{"compound": "tetragonal Fe5CoPtNi", "space_group": "#123", "method": "PBEsol", "E_form [eV per atom]": -0.02}
{"compound": "AlVC2", "space_group": "P63mc", "method": "PBEsol", "remark": "without LO-TO splitting", "maximum zone-center phonon frequency (no LO-TO splitting) [1/cm]": 844}
{"compound": "tetragonal In3PSb2", "space_group": "#139", "system": "under an applied pressure of 3 GPa", "method": "PBE", "average volume per atom [Å3/atom]": 25.3}
{"compound": "trigonal Ta2WMoSe8", "space_group": "#156", "system": "+3% (0001) biaxial strain", "method": "r2SCAN+rVV10", "remark": "doubtful", "average DOS within approximately ±0.4 eV of the Fermi level [states/eV per atom]": 0.339}